Simulation summary

Interstitial C in ScAl7N8 in Cm (an ordered alloy) was studied in r²SCAN, where its nearest-neighbour C–N distance, charge state +4 equals 1.37 Å, its nearest-neighbour C–N distance, charge state +3 equals 1.43 Å, its nearest-neighbour C–N distance, charge state +2 equals 1.52 Å, its nearest-neighbour C–N distance, charge state 0 equals 1.34 Å, its nearest-neighbour C–N distance, charge state -1 equals 1.40 Å and its nearest-neighbour C–N distance, charge state -2 equals 1.48 Å.
The point defect C(Si) in β-trisilicon tetranitride in P6₃/m was studied in r²SCAN, where its nearest-neighbour C–N distance, charge state -2 equals 1.50 Å and its C off-site displacement, q = -2 equals 0.91 Å.
The point defect C(Ga) in wurtzite gallium mononitride in P6₃mc was studied in HSE06, where its nearest-neighbour C–N distance, charge state +1 equals 1.56 Å and its C off-site displacement, q = +1 equals 0.02 Å.
Within DD-RSH-CAM, the point defect C(N) in wurtzite aluminium nitride in P6₃mc is found to have a nearest-neighbour C–N distance, charge state +5 of 1.18 Å, a C off-site displacement, q = +5 of 2.02 Å, a nearest-neighbour C–N distance, charge state +4 of 1.26 Å, a C off-site displacement, q = +4 of 1.80 Å, a nearest-neighbour C–N distance, charge state +3 of 1.38 Å and a C off-site displacement, q = +3 of 0.90 Å.